Computed values

At the r²SCAN level, the (021) surface of Ti2NbAl (space group Cmcm) shows a surface energy of 2.3 J/m^2. According to r²SCAN+rVV10, the (100) facet of Ba8HfTi7O24 (space group I4mm) has a surface energy of 1.4 J/m^2. At the r²SCAN level, the (131) facet of Sc2Cu5Ga3 (space group Cmc2_1) shows a surface energy of 1.6 J/m^2. According to r²SCAN, the (0001) facet of Fe6CoGe (space group R-3m) has a surface energy of 2.0 J/m^2.